Computed values

Formula; Case; Theory; Force on GeCl at 16.24 fs (positive back toward the surface) [eV/Å]; Force on GeCl at 33.82 fs (positive back toward the surface) [eV/Å]; Force on GeCl at 57.56 fs (positive back toward the surface) [eV/Å]; Force on GeCl at 82.61 fs (positive back toward the surface) [eV/Å]; Force on GeCl at 109.41 fs (positive back toward the surface) [eV/Å]; Force on GeCl at 145.13 fs (positive back toward the surface) [eV/Å]
bare buckled-dimer Ge(100)-p(2×2) + Cl (3.1 nm⁻²); recoil ejection of GeCl from the surface, recoil: 6.1 eV to whole GeCl, direction: outward normal, Ge-Ge bonds to surface: 3, depth of group's Ge below highest atom: 2.03 Å, cell: 1.28 nm², temperature: 0 K, one trajectory; r2SCAN molecular dynamics; 2.65; 3.37; 1.52; 1.04; 0.91; 0.80